PBEsol predicts that neutral Co_Zn (next to 8 Ti and 6 Zn) in Ti4CoZn3 (P4/mmm, #123) (32-atom cell, from the pure elements) (remark: doubtful) has an energy of formation of -0.14 eV.
PBEsol gives neutral Vac_Nb (site 3 of 3) in Nb5WC2N4 (Imm2, #44) (24-atom cell, from the pure elements) an energy of formation of 5.37 eV.
OFR2 gives neutral Vac_Pb (site 1 of 3) in SrPb3Ti4O12 (Amm2, #38) (40-atom cell, from the pure elements) (remark: doubtful: it includes the strain energy of another functional's geometry) an energy of formation of 4.18 eV.
PBEsol gives neutral Vac_Ti (13-fold site) in Ti6PdSb2 (P31m, #157) (27-atom cell, from the pure elements) an energy of formation of 2.31 eV.
HSE06 predicts that neutral Fe_Mo in CsFeMo2O8 (P-3, #147) (36-atom cell, from the pure elements) (remark: not the ground state; doubtful: it includes the strain energy of another functional's geometry) has an energy of formation of 6.66 eV.
r²SCAN gives neutral Vac_Zn in ordered Mg2.5Zn0.5Ag (Pbam, #55) (32-atom cell, from the pure elements) an energy of formation of 0.37 eV.
rVV10 gives a neutral S vacancy (site 7 of 8) in Hf2TaSnS8 (P3m1) (48-atom cell, from the pure elements) an energy of formation of 4.21 eV.
HSE06 predicts that neutral Vac_P in RbNaCuP (P21/m, #11) (32-atom cell, from the pure elements) (remark: doubtful: it includes the strain energy of another functional's geometry) has an energy of formation of 3.54 eV.
r2SCAN+SOC predicts that neutral Vac_W (next to 3 Ti and 11 W) in TiW6 (R-3m, #166) (28-atom cell, Ti-rich) has an energy of formation of 4.91 eV.
HSE06 predicts that neutral Al_P (site 3 of 6) in In3GaAl2P6 (Pm, #6) (24-atom cell, from the pure elements) (remark: doubtful: it includes the strain energy of another functional's geometry) has an energy of formation of 3.85 eV.
r²SCAN gives a neutral Ti vacancy in Ti3Ga2N (P4132) (24-atom cell, from the pure elements) an energy of formation of 2.80 eV.
N12 gives neutral In_P in In5NP4 (I-4, #82) (30-atom cell, from the pure elements) (remark: doubtful: it includes the strain energy of another functional's geometry) an energy of formation of 2.76 eV.
HSE06 predicts that neutral Vac_Mo (site 2 of 4) in TaMo15 (Pm-3m, #221) (32-atom cell, Ta-rich) (remark: doubtful: it includes the strain energy of another functional's geometry) has an energy of formation of 3.96 eV.
SevenNet-0 (machine-learned potential) predicts that neutral Vac_Si (site 6 of 6) in ordered Sn0.5Si1.5GeC (Pm, #6) (32-atom cell, from the pure elements) has an energy of formation of 2.73 eV.
PET-OMat-S+D3(BJ) (machine-learned potential) gives neutral Vac_Al (next to 4 Sb) in ordered Ga0.625Al0.375As0.25Sb0.75 (Pm, #6) (32-atom cell, from the pure elements) an energy of formation of 1.87 eV.
MACE-MPA-0 (machine-learned potential) gives neutral Vac_Ag in Rb2AgAuH6 (I4/mmm, #139) (40-atom cell, from the pure elements) an energy of formation of 0.67 eV.
PBEsol gives a neutral Cu-on-S antisite in Cu2ZnGeS2Se2 (Fmm2) (40-atom cell, from the pure elements) (remark: doubtful) an energy of formation of 3.08 eV.
PBEsol gives a neutral Al-on-Na antisite in NaAlSe2 (I-42d) (32-atom cell, from the pure elements) an energy of formation of 2.86 eV.
MACE-MPA-0 (machine-learned potential) gives neutral Vac_As (site 1 of 2) in ordered InAs0.75Sb0.25 (I-42m, #121) (32-atom cell, from the pure elements) an energy of formation of 1.62 eV.
PET-MAD-S 1.6+D3(BJ) (machine-learned potential) gives a neutral Ga vacancy (site 6 of 6) in Ga6AlAs6Sb (R3m) (42-atom cell, from the pure elements) an energy of formation of 2.51 eV.
PBEsol gives neutral F_i in Ga5AlN6 (C222, #21) (24-atom cell, from the pure elements) an energy of formation of 1.34 eV.
LDA predicts that neutral Vac_K (6-fold site) in K3TcC4N4O2 (P-1, #2) (28-atom cell, from the pure elements) (remark: doubtful: it includes the strain energy of another functional's geometry) has an energy of formation of 5.42 eV.
PET-OMAD-S (machine-learned potential) predicts that neutral Vac_Bi in SrBiAs (Cmcm, #63) (30-atom cell, from the pure elements) has an energy of formation of 0.67 eV.
r2SCAN+rVV10 gives neutral Au_Fe in Sc2FeAu (P4/mmm, #123) (32-atom cell, from the pure elements) an energy of formation of -1.37 eV.
vdW-DF2 predicts that neutral Vac_N (site 1 of 3) in Hf5ZrN5 (C2/m, #12) (33-atom cell, from the pure elements) (remark: doubtful: it includes the strain energy of another functional's geometry) has an energy of formation of 3.76 eV.
rVV10 predicts that neutral Vac_Pt (site 1 of 5) in ordered PtSe1.6Te0.4 (P3m1, #156) (45-atom cell, from the pure elements) has an energy of formation of 2.37 eV.
r2SCAN+SOC gives a neutral C interstitial in Sc2CoNiGa10 (P4/mmm) (28-atom cell, from the pure elements) an energy of formation of 1.96 eV.
r2SCAN+rVV10 predicts that neutral Vac_P (site 7 of 7) in In3GaAl3P7 (Cm, #8) (42-atom cell, from the pure elements) has an energy of formation of 2.42 eV.
PBEsol gives neutral Vac_Pt (next to 7 Ag and 5 Pt) in Pt5Ag6 (Cm, #8) (33-atom cell, Ag-rich) an energy of formation of 1.52 eV.
SevenNet-l3i5 (machine-learned potential) gives neutral Nb_La in Ba2LaNbO6 (P21/c, #14) (40-atom cell, from the pure elements) (remark: doubtful) an energy of formation of 2.64 eV.
PET-MAD-S 1.6 (machine-learned potential) predicts that neutral Vac_Zn in SrRuZnP (P4/nmm, #129) (32-atom cell, from the pure elements) has an energy of formation of 0.33 eV.
r²SCAN predicts that a neutral Cd vacancy (site 7 of 8) in Cd8S6SeTe (R3m) (48-atom cell, from the pure elements) has an energy of formation of 4.14 eV.